First-principles data

At the r2SCAN level, H at an interstitial site in amorphous InGaZnO4 formed by cooling at 270 K/ps (model 2 (168 atoms/cell)) (remark: a learned potential made the glass; not checked against measurements; the RPA puts such levels lower in energy) shows a (+1/-1) CTL below the CBM (minimum-energy site for each charge, hydridic H only at -1) of -1.03 eV.